Computed values

Formula	Space group	System	Theory	Result
orthorhombic Ta4VW	No. 47	2 + 2 superlattice	DFT-r2SCAN	mean W–neighbor distance (8 nearest neighbors) 2.783 Å
monoclinic Nb2Mo5W5	No. 13	2 + 2 superlattice	DFT-r2SCAN	mean W–neighbor distance (8 nearest neighbors) 2.754 Å; mean Mo–neighbor distance (8 nearest neighbors) 2.749 Å